## gas-phase ligand exchange between SiHBr₃ and BH₃ to form SiH₂Br₂ and BH₂Br
PW6B95-D3(BJ)//ωB97X-D3(BJ) results
remark: not checked against measurements
heat of reaction ΔH at 298 K: -5.0 kJ/mol